Within r²SCAN+rVV10, the etch step (*Si)(*SiH)SiF2 + F2(g) → (*SiH)SiF3 + *SiF (F2 breaking the Si-Si back bond; once the site has reacted with 1 HF) on H-terminated Si(110) (one H per surface Si atom) (1.25 nm² supercell) is found to have an outward surface dipole change per cell from before to after the step, with any gas-phase product removed of -0.23 e Å.